{"compound": "ordered Ge0.125Si0.875C", "space_group": "P3m1, trigonal", "method": "PBEsol", "mass per unit volume [g/cm3]": 3.603, "mean NN distance [Å]": 1.891, "lattice parameter a [Å]": 3.097, "lattice parameter c [Å]": 20.28, "⟨d⟩ from the Ge site to its 4 NNs [Å]": 1.940}
{"compound": "ZrH4", "space_group": "Cmcm, orthorhombic", "method": "PBEsol", "mass per unit volume [g/cm3]": 3.284, "mean NN distance [Å]": 1.936, "lattice parameter a [Å]": 3.205, "lattice parameter c [Å]": 5.738, "⟨d⟩ from the Zr site to its 3 NNs [Å]": 1.940}